Simulation summary

K2CdBr2Cl2 (C2/m) by PBEsol => shear modulus (Hill average) 9.18 GPa, Young's modulus (Hill average) 23.79 GPa, highest zone-centre vibration of the computed cell 231.4 cm⁻¹, Poisson's ratio (Hill average) 0.296, longitudinal speed of sound in a polycrystal 3.075 km/s, transverse speed of sound in a polycrystal 1.655 km/s
tetragonal LiNa<sub>2</sub>CuO<sub>2</sub> (I4/mmm, No. 139) by PBEsol => shear modulus (Hill average) 30.03 GPa, Young's modulus (Hill average) 75.66 GPa, Poisson's ratio (Hill average) 0.260, longitudinal speed of sound in a polycrystal 5.599 km/s, transverse speed of sound in a polycrystal 3.189 km/s
hexagonal HfTe (P-6m2, No. 187) by PET-OMAD-S (machine-learned potential) => shear modulus (Hill average) 71.27 GPa, Young's modulus (Hill average) 176.9 GPa, elastic constant C11 165.8 GPa, elastic constant C12 60.51 GPa, elastic constant C13 92.96 GPa, elastic constant C33 229.1 GPa
tetragonal ScRhPtIn (I-4m2, No. 119) by PET-OMat-S (machine-learned potential) => shear modulus (Hill average) 62.67 GPa, Young's modulus (Hill average) 164.5 GPa, elastic constant C11 204.2 GPa, elastic constant C12 104.4 GPa, elastic constant C13 125.6 GPa, elastic constant C33 197.5 GPa
tetragonal CoNi<sub>3</sub> (I4/mmm, No. 139) by EAM (force field) => shear modulus (Hill average) 79.60 GPa, Young's modulus (Hill average) 208.1 GPa, elastic constant C11 238.1 GPa, elastic constant C12 150.8 GPa, elastic constant C13 150.3 GPa, elastic constant C33 237.3 GPa
monoclinic K<sub>2</sub>TeBr<sub>4</sub>I<sub>2</sub> (C2/m, No. 12) by PET-OMAD-S+D3(BJ) (machine-learned potential) => shear modulus (Hill average) 4.67 GPa, Young's modulus (Hill average) 12.92 GPa, Poisson's ratio (Hill average) 0.382, longitudinal speed of sound in a polycrystal 2.377 km/s, transverse speed of sound in a polycrystal 1.038 km/s, elastic Debye temperature 108.6 K
tetragonal Ru<sub>5</sub>GeSi<sub>4</sub> (P4/mmm, No. 123) by PET-MAD-S 1.6 (machine-learned potential) => shear modulus (Hill average) 124.0 GPa, Young's modulus (Hill average) 313.6 GPa, elastic constant C11 435.2 GPa, elastic constant C12 117.3 GPa, elastic constant C13 117.6 GPa, elastic constant C33 424.0 GPa
tetragonal PtNiCu<sub>2</sub> (I-4m2, No. 119) by PET-OMat-S (machine-learned potential) => shear modulus (Hill average) 62.20 GPa, Young's modulus (Hill average) 167.4 GPa, energy relative to the P4/mmm structure -3.88 meV/atom, Poisson's ratio (Hill average) 0.346, longitudinal speed of sound in a polycrystal 4.582 km/s, transverse speed of sound in a polycrystal 2.225 km/s
trigonal GaAl<sub>3</sub>AsBi<sub>3</sub> (P3m1, No. 156) by MACE-MPA-0 (machine-learned potential) => shear modulus (Hill average) 17.42 GPa, Young's modulus (Hill average) 46.48 GPa, elastic constant C11 66.95 GPa, elastic constant C12 34.93 GPa, elastic constant C13 33.65 GPa, elastic constant C33 82.78 GPa
half-Heusler HfIrBi by LDA => shear modulus (Hill average) 62.78 GPa, Young's modulus (Hill average) 166.7 GPa, elastic constant C11 245.6 GPa, elastic constant C12 119.1 GPa, elastic constant C44 62.46 GPa, Poisson's ratio (Hill average) 0.328
monoclinic RbAgAu<sub>2</sub>Se<sub>2</sub> (C2/m, No. 12) by PET-OMat-S (machine-learned potential) => shear modulus (Hill average) 4.36 GPa, Young's modulus (Hill average) 11.31 GPa, Poisson's ratio (Hill average) 0.297, longitudinal speed of sound in a polycrystal 1.546 km/s, transverse speed of sound in a polycrystal 0.831 km/s, elastic Debye temperature 86.42 K
trigonal Co<sub>2</sub>AgGa<sub>2</sub> (P-3m1, No. 164) by PET-OMat-S (machine-learned potential) => shear modulus (Hill average) 33.50 GPa, Young's modulus (Hill average) 91.57 GPa, elastic constant C11 155.7 GPa, elastic constant C12 109.6 GPa, elastic constant C13 58.94 GPa, elastic constant C33 270.4 GPa
monoclinic In<sub>2</sub>GaAlSb<sub>4</sub> (Cm, No. 8) by PET-OMAD-S (machine-learned potential) => shear modulus (Hill average) 23.77 GPa, Young's modulus (Hill average) 60.68 GPa, Poisson's ratio (Hill average) 0.276, Vickers hardness (empirical estimate) 3.590 GPa, longitudinal speed of sound in a polycrystal 3.798 km/s, transverse speed of sound in a polycrystal 2.111 km/s
monoclinic Sc<sub>3</sub>H<sub>2</sub>FBr<sub>3</sub>I<sub>3</sub> (Cm, No. 8) by rVV10 => shear modulus (Hill average) 15.68 GPa, Young's modulus (Hill average) 40.69 GPa, highest zone-centre vibration of the computed cell 927.2 cm⁻¹, energy of mixing from ScHBrI and ScFBrI in the R3m structure -1.269 meV/atom, Poisson's ratio (Hill average) 0.297
orthorhombic MgPtH<sub>4</sub> (Immm, No. 71) by SevenNet-0 (machine-learned potential) (remark: doubtful: it relaxed to a cell whose proportions differ from the given one's by over 8%) => shear modulus (Hill average) 13.63 GPa, Young's modulus (Hill average) 36.18 GPa, Poisson's ratio (Hill average) 0.327, longitudinal speed of sound in a polycrystal 3.120 km/s, transverse speed of sound in a polycrystal 1.580 km/s, elastic Debye temperature 234.8 K
orthorhombic Ba<sub>2</sub>Mg<sub>2</sub>Al<sub>5</sub>Ga (C222, No. 21) by MACE-MPA-0 (machine-learned potential) => shear modulus (Hill average) 25.00 GPa, Young's modulus (Hill average) 62.16 GPa, highest zone-centre vibration of the computed cell 292.0 cm⁻¹, energy of mixing from BaMgGa3 and BaMgAl3 in the I-4m2 structure 13.17 meV/atom, Poisson's ratio (Hill average) 0.243, longitudinal speed of sound in a polycrystal 4.598 km/s
cubic ZrV<sub>3</sub> (Fm-3m, No. 225) by PET-MAD-S 1.6 (machine-learned potential) => shear modulus (Hill average) 11.44 GPa, Young's modulus (Hill average) 33.25 GPa, elastic constant C11 143.3 GPa, elastic constant C12 106.7 GPa, elastic constant C44 8.28 GPa, Poisson's ratio (Hill average) 0.453
hexagonal TiSiC<sub>2</sub> (P6<sub>3</sub>mc, No. 186) by PET-OMAD-S+D3(BJ) (machine-learned potential) => shear modulus (Hill average) 75.44 GPa, Young's modulus (Hill average) 199.5 GPa, elastic constant C11 326.6 GPa, elastic constant C12 110.6 GPa, elastic constant C13 129.2 GPa, elastic constant C33 294.0 GPa
Pb2Ge3 (R-3m) by PET-MAD-S 1.6 (machine-learned potential) (remark: doubtful: it relaxed to a cell whose proportions differ from the given one's by over 8%) => shear modulus (Hill average) 12.03 GPa, Young's modulus (Hill average) 32.97 GPa, elastic constant C11 57.01 GPa, elastic constant C12 24.20 GPa, elastic constant C13 42.88 GPa, elastic constant C33 63.15 GPa
Pb6SeSTe4 (C2/m) by PET-MAD-S 1.6 (machine-learned potential) => shear modulus (Hill average) 22.27 GPa, Young's modulus (Hill average) 56.90 GPa, highest zone-centre vibration of the computed cell 163.8 cm⁻¹, energy of mixing from Pb3SeTe2 and Pb3STe2 in the P-3m1 structure 0.855 meV/atom, Poisson's ratio (Hill average) 0.277, longitudinal speed of sound in a polycrystal 3.027 km/s
Y3PdMg2 (P4/mmm) by PET-OMat-S (machine-learned potential) => shear modulus (Hill average) 20.77 GPa, Young's modulus (Hill average) 54.71 GPa, elastic constant C11 78.46 GPa, elastic constant C12 42.14 GPa, elastic constant C13 42.11 GPa, elastic constant C33 51.84 GPa
Zr2Cu2GeSiP2 (P-4m2) by PET-MAD-S 1.6 (machine-learned potential) => shear modulus (Hill average) 82.97 GPa, Young's modulus (Hill average) 203.8 GPa, elastic constant C11 241.5 GPa, elastic constant C12 80.65 GPa, elastic constant C13 70.21 GPa, elastic constant C33 203.8 GPa
CuZn2BS4 (I-4) by SevenNet-l3i5 (machine-learned potential) => shear modulus (Hill average) 33.58 GPa, Young's modulus (Hill average) 88.00 GPa, elastic constant C11 105.7 GPa, elastic constant C12 62.65 GPa, elastic constant C13 62.92 GPa, elastic constant C33 107.2 GPa
cubic antiperovskite Sr<sub>3</sub>SiO (Pm-3m, No. 221) by PBEsol => shear modulus (Hill average) 41.06 GPa, Young's modulus (Hill average) 97.71 GPa, elastic constant C11 110.4 GPa, elastic constant C12 23.55 GPa, elastic constant C44 39.56 GPa, Poisson's ratio (Hill average) 0.190